Calculated properties

PET-MAD-S 1.6 (machine-learned potential) gives Y$_4$CaCdSe$_8$ in F$\bar{4}$3m a cell volume per atom of 30 Å^3/atom.
HSE06@PBE gives the (100) surface of Cd2SSe in Pmn21 (6.3 Å film) a theoretical minimum direct band gap of 2.425 eV.